{"compound": "C(C)CHCHCHCHCH ring adsorbed on Mo(110)", "method": "rev-vdW-DF2", "remark": "this method missed its lab check", "formation energy ΔEf with respect to gaseous CH4 and H2 [eV]": 5.26}